Computed values

[HSE06 on r2SCAN geometries] amorphous InGaZnO4 generated with a cooling rate of 3 K/ps, O atom (bonded to 2 Ga and 1 Zn; 3.82 Å from the defect) at interstitial H (charge +1; as a hydroxyl; nearest metals Ga at 2.4 Å, Zn at 2.5 Å, In at 2.9 Å, Zn at 3.0 Å and Ga at 3.3 Å) (remark: such values missed their lab check; a learned potential made the glass): ¹⁷O quadrupole coupling constant (C_Q) = 4.63 MHz
[HSE06 hybrid DFT] BN (F-43m), C on N's site next to Si on B's site, charge +1, spin 1/2, about C3v symmetry, nucleus: N with 4 B at 1.56 Å, 4.95 Å from the atom with the most spin, mean of 3 alike (remark: probably depends on the cell's size): ¹⁴N isotropic hyperfine coupling constant = 0.98 MHz, axial part b of the ¹⁴N hyperfine interaction (A∥ = a_iso + 2b) = 0.96 MHz, quadrupolar coupling constant CQ for nitrogen-14 = 0.10 MHz, net unpaired spin inside the atomic Voronoi polyhedron = 0.014 electrons, site-projected net spin of s character (PAW sphere) = 0.001 electrons, p-projected spin magnetization within the atom's PAW sphere = 0.012 electrons
[r2SCAN on HSE06 geometries] quartz (silica) (P3221), potassium interstitial defect next to boron incorporated on the silicon sublattice (K_{i}–B_{Si}), charge +1, spin 1/2, about C1 symmetry, nucleus: Si with 4 O at 1.59 to 1.65 Å, 1.65 Å from the atom with the most spin (remark: the isotropic part lacks core polarization): Fermi-contact hyperfine coupling a for silicon-29 = 37.6 MHz, ²⁹Si anisotropic HFCC A_aniso (A∥ = A_iso + 2A_aniso) = -0.70 MHz
[a mean-field microkinetic model on RPBE//rev-vdW-DF2 (worse than guessing on published processes)] thermal ALD of CuAl on Al/Cu-terminated η2-CuAl(001) (axes b < c < a) from [Cu(iPr-amd)]2, then Al(CH3)3, doses: 10 Pa for 2 s then 100 Pa for 10 s, with 5 s purges, iPr-amd: N,N'-diisopropylacetamidinate (remark: this model missed its lab check; growth from the precursor alone may be false; the precursor already loosens a ligand as it lands; the model has no sink for the precursor's carbon, so any that stays limits growth; saturation is unsure, as dense layers rebuild the surface; no growth of CuAl; that may be false, as this functional puts deposition too far uphill; not yet steady): net Al growth per cycle at 100 °C = -0.010 atoms/nm², net Cu growth per cycle at 100 °C = 0.0098 atoms/nm²
[r2SCAN meta-GGA] a-InGaZnO (In:Ga:Zn = 1:1:4), O atom (bonded to 1 In, 1 Ga and 1 Zn; 3.27 Å from the defect) at an O vacancy (charge +2; the missing O was bonded to 1 In and 3 Zn; nearest metals Zn at 1.8 Å, Zn at 2.0 Å, Zn at 2.2 Å, In at 2.4 Å and Ga at 3.5 Å) (remark: such values missed their lab check; a learned potential made the glass): ¹⁷O quadrupole coupling constant (C_Q) = 3.78 MHz, η (EFG) = 0.11
[HSE06 on r2SCAN geometries] a-In-Ga-O (cation ratio In:Ga = 3:1), O atom (bonded to 2 In and 2 Ga; 3.31 Å from the defect) at an O vacancy (charge 0; the missing O was bonded to 2 In and 1 Ga; nearest metals In at 1.9 Å, In at 2.1 Å, Ga at 2.1 Å, In at 3.4 Å and In at 3.5 Å) (remark: such values missed their lab check; a learned potential made the glass; it may ionize in a larger cell): ¹⁷O quadrupole coupling constant (C_Q) = 3.15 MHz
[r2SCAN+rVV10//rev-vdW-DF2] Mo(PhEt)2 adsorbed on Mo(321) precovered with 9.0 NH per nm², 1.67 nm² cell, PhEt: ethylbenzene (remark: the same calculation in rev-vdW-DF2 missed its lab check on clean surfaces; the search may have missed a lower arrangement of the layer): energy of adsorption (negative = exothermic) = -0.86 eV
[optB86b-vdW on r2SCAN geometries] NiSi2 (nickel disilicide) (Fm-3m), zinc diffusion via vacancies, on Si's site, paired with a vacancy of Si (remark: the same calculation in r2SCAN missed its lab check; an upper bound): Ea for diffusion at constant cv = 1.39 eV
[r2SCAN+rVV10] O3 on a (2×2)-O overlayer at fcc hollows on Pt(111), θ_O = 1/4 ML, coverage 0.94 per nm², intact (remark: at best metastable, as a reacted form is lower in r2SCAN+rVV10; a bond of the surface opens): sum of the net atomic Bader charges over the adsorbate = -0.65 e, ΔΦ_ads = 0.38 eV
[HSE06 hybrid DFT] ordered Ga0.25Al0.75P (P-43m), copper incorporated on the gallium sublattice (CuGa), an ordered alloy: nearest-neighbour Cu–P distance, charge state +1 = 2.34 Å, distance of the Cu atom from the lattice site, charge +1 = 0.01 Å, nearest-neighbour Cu–P distance, charge state 0 = 2.30 Å, distance of the Cu atom from the lattice site, charge 0 = 0.09 Å, nearest-neighbour Cu–P distance, charge state -1 = 2.33 Å, distance of the Cu atom from the lattice site, charge -1 = 0.01 Å
[r2SCAN meta-GGA] GaP (gallium phosphide) (F-43m), in shear on (111) along [11-2], other stresses relaxed: strain perpendicular to the slip plane at a shear strain of 42% = -1.7 %, strain perpendicular to the slip plane at a shear strain of 45.5% = -2.2 %, strain perpendicular to the slip plane at a shear strain of 49% = -2.6 %, strain perpendicular to the slip plane at a shear strain of 52.5% = -3.1 %
[HSE06 ΔSCF on r2SCAN+rVV10 geometries] hydroxylated monoclinic ZrO2(-111), with 4.5 bridging OH per nm², surface Zr atom (bonded to 6 O, and to I of the adsorbate; 1.6 Å below the adsorbate-free surface's top heavy atom) beside intact adsorbed EtI, coverage 0.75 per nm² (remark: its lab check passed, but had no case like this; its calibration, in a metal, may not carry over; less sure for a transition metal in a compound): Zr 3d5/2 binding energy (referenced to the vacuum level of the adsorbate-free surface, calibrated to one measured line) = 185.86 eV
[HSE06 ΔSCF on r2SCAN geometries] diamond-cubic germanium (Fd-3m), bismuth on a lattice site next to bismuth on a lattice site (BiGe–BiGe), at the measured lattice, charge 0, atom: Bi with 6 Ge at 2.66 to 3.21 Å and 1 Bi at 3.30 Å, part of the defect (remark: such values missed their lab check, which had only other elements; one k-point can split like atoms by about 0.3 eV; the frozen core may make Bi's shifts too large): Bi 4f core-level shift with respect to Bi_Ge in the +1 charge state = -0.85 eV
[GGA-PBEsol] otherwise H-saturated Si(110) surface, band of the bend of GeH bonded to Ge and two Si (2 modes per cell) at the reacting site after the step GeH4(g) → GeH3* + H* (at two bonded surface atoms (bare Ge and bare Ge)), 1.3 nm² cell (remark: not checked against measurements; the product may have lower forms; rough, from few k-points): IR intensity per cell summed over both in-plane directions = 550 km/mol
[r2SCAN on PBEsol geometries] Al (aluminum) (Fm-3m), Ni on Al's site at the 1/2⟨110⟩ 60° dislocation, Burgers vector 1/2⟨110⟩, line along ⟨110⟩, glide plane (111), one defect per 8.5 Å of line (remark: this method missed its lab check): dislocation binding energy Eb (Eb > 0 means attraction) = 0.34 eV
[r2SCAN with half a core hole] a-Ga-Zn-O (cation ratio Ga:Zn = 1:1), O atom (neighbours Ga at 1.90 Å (which has 4 O), Zn at 2.01 Å (4 O), Zn at 2.07 Å (4 O), Ga at 2.11 Å (5 O)), defect-free, quenched sample 2, 1 eV broadening, energy scale calibrated to ZnO's measured peak (remark: not checked against measurements; a learned potential made the glass): O K-edge absorption intensity at the top of peak 1 of 2 (as a cross section) = 0.89 Mb, σ_abs at O K-edge peak 2 of 2 = 1.44 Mb